Ca2LaScSe4 (P2/m) / r2SCAN+rVV10 / real part of the dielectric function at 633 nm: 1.9 / imaginary part of the dielectric constant at a wavelength of 633 nm: 2.0
PdIn₈Sn₂ (C2/m) / r2SCAN / real part of the dielectric function at 633 nm: -30 / imaginary part of the dielectric constant at a wavelength of 633 nm: 28
SrZn₂Ge₂ (I4/mmm) / r2SCAN / real part of the dielectric function at 633 nm: 7.5 / imaginary part of the dielectric constant at a wavelength of 633 nm: 26
Sc₂MgNi₃ (P4/mmm) / r2SCAN / real part of the dielectric function at 633 nm: -2.6 / imaginary part of the dielectric constant at a wavelength of 633 nm: 8.9